Calculated properties

We ran binary-encounter-Bethe (BEB) theory on G0W0 levels//ωB97X-D3(BJ) on gaseous CaF2 (name: calcium difluoride) (remark: not checked against measurements) and found that its electron-impact TICS at 15 eV is 0.561 Å², its electron-impact TICS at 20 eV is 1.75 Å², its electron-impact TICS at 30 eV is 3.35 Å², its electron-impact TICS at 50 eV is 4.87 Å², its electron-impact TICS at 70 eV is 5.41 Å² and its electron-impact TICS at 100 eV is 5.54 Å². We ran binary-encounter-Bethe (BEB) theory on G0W0 levels//ωB97X-D3(BJ) on gaseous B(OH)3 (name: trihydroxyborane) (remark: not checked against measurements) and found that its electron-impact TICS at 15 eV is 0.360 Å², its electron-impact TICS at 20 eV is 1.66 Å², its electron-impact TICS at 30 eV is 3.99 Å², its electron-impact TICS at 50 eV is 6.33 Å², its electron-impact TICS at 70 eV is 7.16 Å² and its electron-impact TICS at 100 eV is 7.37 Å².